compound	method	central-atom-to-ligand Mo-N distance [angstrom]	IAO atomic charge at the Mo centre [e]	Q_Bader of the central Mo [e]
gaseous Mo(NEtMe)4	PBE0-D3(BJ)	1.934	1.11	1.90